Simulation summary

Q: What does DFT (PBEsol) give for Ga₂TlLa₃Mg₃ (P6̄, hexagonal) (remark: doubtful: it includes the strain energy of another functional's geometry)?
A: The ΔH_f is -0.46 eV per atom.

Task: estimate the PET-OMat-S (machine-learned potential) result for Cd₈Te₃SSe₄ (R3m, rhombohedral).
Answer: arithmetic mean of the Voigt and Reuss shear moduli 13.66 GPa, isotropic Young's modulus in the Voigt–Reuss–Hill (VRH) scheme 36.81 GPa, C11 62.94 GPa, C12 31.10 GPa, C13 26.82 GPa and C33 66.13 GPa

Task: estimate the r2SCAN meta-GGA result for ZnMgF₄ (I4₁md, tetragonal).
Answer: ΔH_f -3.21 eV per atom

Q: What does DFT (PBE) give for the (001) surface of Sr2CuO4 (I4/mmm) (12.1 Å film)?
A: The work function Φ is 3.64 eV.